Calculated properties

compound  symmetry  case  method  remark  result
monoclinic ZnN6  C2  ε_biax = +2.4% in the (010) plane  HSE  -  unit-cell edge length a 11.44 Å; b-axis length 5.636 Å; c-axis lattice parameter 7.407 Å; crystal density 2.314 g/cm^3; nearest-neighbor distance averaged over all atoms 1.281 Å; smallest first-neighbour distance of nitrogen 1.134 Å
Hf4Ta4MnFe7  P-43m  -  GGA-PBEsol  without LO-TO splitting  ω_max(Γ) 259 cm⁻¹